Calculated properties

r2SCAN+rVV10 run on SnF₂ (C2/m, No. 12) finished: 5s-projected electron count per Sn site in the occupied bands = 1.7, VBM-referenced center of mass of the occupied Sn 5s partial DOS = -3.58 eV, 5p-projected electron count per Sn site in the occupied bands = 0.9, VBM-referenced center of mass of the occupied Sn 5p partial DOS = -3.85 eV, 2p-projected electron count per F site in the occupied bands = 5.6, VBM-referenced center of mass of the occupied F 2p partial DOS = -4.43 eV
r2SCAN+rVV10 run on half-Heusler LaPdBi finished: 6s-projected electron count per Bi site in the occupied bands = 1.6, VBM-referenced center of mass of the occupied Bi 6s partial DOS = -10.92 eV, 6p-projected electron count per Bi site in the occupied bands = 3.6, VBM-referenced center of mass of the occupied Bi 6p partial DOS = -2.41 eV
r2SCAN+rVV10 run on AgGaSe₂ (P4̄m2, No. 115) finished: 4d-projected electron count per Ag site in the occupied bands = 9.8, VBM-referenced center of mass of the occupied Ag 4d partial DOS = -3.54 eV, 4s-projected electron count per Ga site in the occupied bands = 1.0, VBM-referenced center of mass of the occupied Ga 4s partial DOS = -7.77 eV, 4p-projected electron count per Ga site in the occupied bands = 1.7, 4p-projected electron count per Se site in the occupied bands = 4.6
r2SCAN+rVV10 run on C₂H₆O₂N₄ (P2₁/c, No. 14) finished: 2p-projected electron count per N site in the occupied bands = 3.7, VBM-referenced center of mass of the occupied N 2p partial DOS = -5.44 eV
r2SCAN meta-GGA run on ScZrPSe (R3m, No. 160) finished: 3d-projected electron count per Sc site in the occupied bands = 2.0, band center ε_3d − E_F of occupied Sc states = -2.84 eV, 4d-projected electron count per Zr site in the occupied bands = 3.1, band center ε_4d − E_F of occupied Zr states = -3.42 eV, 3p-projected electron count per P site in the occupied bands = 3.8, band center ε_3p − E_F of occupied P states = -4.04 eV
r2SCAN meta-GGA run on Ta2Fe3Pt (P63/mmc) finished: 5d-projected electron count per Ta site in the occupied bands = 4.1, band center ε_5d − E_F of occupied Ta states = -2.40 eV, 3d-projected electron count per Fe site in the occupied bands = 6.7, band center ε_3d − E_F of occupied Fe states = -2.92 eV, 5d-projected electron count per Pt site in the occupied bands = 8.8, band center ε_5d − E_F of occupied Pt states = -4.79 eV
r2SCAN meta-GGA run on MnHfN₂ (I4₁/amd, No. 141) finished: 3d-projected electron count per Mn site in the occupied bands = 5.3, band center ε_3d − E_F of occupied Mn states = -3.45 eV, 5d-projected electron count per Hf site in the occupied bands = 2.1, band center ε_5d − E_F of occupied Hf states = -5.16 eV, 2p-projected electron count per N site in the occupied bands = 4.3, band center ε_2p − E_F of occupied N states = -4.71 eV
r2SCAN+rVV10 run on Cu₃ZrTe₄ (P4̄3m, No. 215) finished: 5p-projected electron count per Te site in the occupied bands = 4.5, band center ε_5p − E_F of occupied Te states = -2.44 eV